rhombohedral Ti2CaBaO6 (space group R3m, rhombohedral) by MACE-MPA-0 (machine-learned potential) → E_form -3.22 eV per atom
RuCo2IrSi8 (space group Pmmm) by GGA-PBE → DOS near EF (about ±0.4 eV) 0.386 states/eV per atom
TaNbC2 (space group P-6), on the lattice of TaNbN2 by RPBE → DOS near EF (about ±0.4 eV) 0.538 states/eV per atom
orthorhombic SnSrRb2IBr5 (space group Pmmm, orthorhombic), at 1 GPa by DFT-LDA → computed lowest direct band-gap energy E_dir 0.819 eV